HSE06 ΔSCF on r2SCAN+rVV10 geometries run on bare monoclinic HfO2(-111), surface Hf atom (bonded to 6 O, and to I of the adsorbate; 1.3 Å below the adsorbate-free surface's top heavy atom; one of 4 alike) beside reacted SiI4 (split into I3Si (on Hf and O) and I (on Hf)), coverage 0.76 per nm² (remark: its lab check passed, but had no case like this; other products may be lower; less sure for a transition metal in a compound) finished: core-level Hf 4f7/2 binding-energy shift (relative to the substrate's own line) = -0.06 eV